According to RPBE ΔSCF on r²SCAN+rVV10 geometries, an N atom (bonded to 2 C and Zr, and to Rh of the surface; one of 3 alike) of intact adsorbed Zr(NMe2)4 on bare Rh(111) slab (surface concentration Γ = 1.01 nm⁻²) (remark: its lab check passed, but had no case like this) has a N 1s core-level binding energy (CLBE, Fermi-level reference, aligned to one measured peak) of 398.50 eV.
At the r²SCAN+rVV10 level, an Al atom adsorbed on divacancy-defective free-standing graphene (at the transition state for crossing the sheet) shows a vertical distance from the sheet midplane of 1.66 Å, a Bader charge of Al of 1.17 e, a Hirshfeld magnetic moment of Al of 0.37 μB, a net magnetic moment (spin) of 1 μB, a shortest Al-C distance of 2.17 Å and a structural deformation energy of the sheet of 0.89 eV.
According to rev-vdW-DF2//r²SCAN+rVV10, the reaction Ru(PhEt)(Et-chd) → Ru(PhEt)* + Et-chd* (Ru(PhEt)(Et-chd) = (1-ethyl-1,4-cyclohexadiene)(ethylbenzene)ruthenium) at a full inhibitor layer of butylphosphonic acid (bound by BuPO3H2 → PC4H10O3* + ½ H2; 5.7 per nm²) on Ru(0001) (clean surface) (A = 1.57 nm² per cell) (remark: not checked against measurements; a surface atom is drawn up, over an unknown barrier; crowded by its periodic images; from a constrained structure, not a true saddle; its electronic state is in doubt; the reference layer relaxed to a lower form) has an Ea from the adsorbed state of 7.53 eV.
According to CCSD(T)//PBE0-D3(BJ), the gas-phase reaction AsH2(OMe) → AsH3 + HCHO (remark: not checked against measurements) has a single-step barrier height in enthalpy at 298 K of 297.7 kJ/mol.